When Pb2CoReO6 in No. 87 is calculated with PBE+U (remark: doubtful), the maximum site-projected spin moment is 2.754 μ_B.

We ran PBE+U on Rb3NaCo2F8 in No. 164 and found that its maximum site-projected spin moment is 2.740 μ_B.

We ran PBEsol+U on MnHfO3 in No. 161 and found that its maximum site-projected spin moment is 4.568 μ_B.

When Y3NiO6 in Cmc21 is calculated with r2SCAN, the maximum site-projected spin moment is 1.890 μ_B.